MnRu2Sb (R-3m) | DFT-PBEsol | magnetic moment per atom 0.0 μ_B/atom
ZrMn2O6 (P-31m) | SCAN+rVV10 (remark: not the ground state) | magnetic moment per atom 0.7 μ_B/atom
SrVF6 (R-3m), under biaxial strain of +1% in the (11-20) plane | revTPSS | magnetic moment per atom 0.1 μ_B/atom
NbNiCo4 (F-43m), in the NbRhCo4 lattice | DFT-HSE06 | magnetic moment per atom 1.1 μ_B/atom
MnAu4 (C2/m) | WC (remark: not the ground state) | magnetic moment per atom 0.0 μ_B/atom; vs measured: MnAu4 (Ni4Mo type, I4/m): saturation moment per atom = 0.83 μB (extrapolated to 0 K)
CrAu3 (Pm-3m) | SCAN | magnetic moment per atom 1.2 μ_B/atom
Cd2MnS3 (P63mc), under biaxial strain of +2% in the (11-20) plane | DFT-HSE06 (remark: not the ground state) | magnetic moment per atom 0.8 μ_B/atom
BaVNiP2 (I-4m2) | vdW-DF-cx | magnetic moment per atom 0.2 μ_B/atom
CsRb3Ni2O4 (Amm2) | r2SCAN50 | magnetic moment per atom 0.4 μ_B/atom
TaNiCo4 (F-43m) | WC | magnetic moment per atom 0.7 μ_B/atom
CaMn2As2 (P21/m) | DFT-PBEsol (remark: doubtful) | magnetic moment per atom 0.1 μ_B/atom
BaSrCaFeO6 (F-43m) | DFT-HSE06 | magnetic moment per atom 0.4 μ_B/atom
TaTiCrRu (P4mm) | AM05+SOC | magnetic moment per atom 0.1 μ_B/atom
Mg2NiAg (Fm-3m), on the lattice of Mg2PtAg | DFT (LDA) | magnetic moment per atom 0.0 μ_B/atom
Ti4CrC4 (I4/m) | optB88-vdW+SOC | magnetic moment per atom 0.2 μ_B/atom
Sc2MnAgC (P4/mmm) | DFT-PBEsol | magnetic moment per atom 0.0 μ_B/atom
RbMnSe2 (I-4m2) | AM05 | magnetic moment per atom 1.0 μ_B/atom
CrIr3 (Pm-3m), [111] axis strained uniaxially by +2% | DFT-PBEsol | magnetic moment per atom 0.3 μ_B/atom
Ru3NbN4 (Pm-3m) | DFT (LDA) (remark: doubtful) | magnetic moment per atom 0.0 μ_B/atom
BaFe2Si2N (I4/mmm) | r2SCAN+SOC | magnetic moment per atom 0.6 μ_B/atom
Fe4Cu5 (I4/mmm) | rVV10 | magnetic moment per atom 1.1 μ_B/atom
TaV2Pd9 (P-3m1) | MVS | magnetic moment per atom 0.3 μ_B/atom
Sc3Co2Ga (P4/mmm), [001] axis strained uniaxially by -2.4% | DFT (LDA) | magnetic moment per atom 0.1 μ_B/atom
ZrFe4Au (F-43m), under biaxial strain of -1.5% in the (001) plane | PBEsol+SOC | magnetic moment per atom 1.3 μ_B/atom